First-principles data

1. amorphous SiO₂ surface with Si-CH₃ species at an areal density of 4.1 nm⁻², C atom (in C7H6O; bonded to 3 C) of reacted benzaldehyde (turned into C8H9O (with CH3 from the slab, on Si)), coverage 0.69 per nm²: r2SCAN on r2SCAN+rVV10 geometries (remark: one small patch, and a learned potential made the glass; other products may be lower) Bader effective charge of carbon in the ground state -0.08 e, atoms-in-molecules (AIM) charge on C with the core vacancy present and its charge counted -1.22 e, change in adsorbate Bader electron population from the ground state to the core-hole state (overestimates electron transfer) 0.18
2. O(2×2)/Ru(0001) surface with hcp-site O at 1/4 ML coverage, C atom (bonded to O and 3 C) of intact adsorbed tBuOH, coverage 0.99 per nm²: r2SCAN on r2SCAN+rVV10 geometries (remark: the hole is probably overscreened in this small cell) atoms-in-molecules (AIM) charge on C with the core vacancy present and its charge counted -0.61 e, change in adsorbate Bader electron population from the ground state to the core-hole state (overestimates electron transfer) 0.32
3. fluorinated m-HfO₂(1̄11) at a coverage of 18.3 F atoms nm⁻², C atom (bonded to 3 H and C; one of 2 alike) of intact adsorbed iPrOH, coverage 0.76 per nm²: r2SCAN on r2SCAN+rVV10 geometries (remark: the surface is metastable, as it has a lower form; a bond of the surface opens) Bader effective charge of carbon in the ground state -0.04 e, atoms-in-molecules (AIM) charge on C with the core vacancy present and its charge counted -1.09 e, change in adsorbate Bader electron population from the ground state to the core-hole state (overestimates electron transfer) 0.08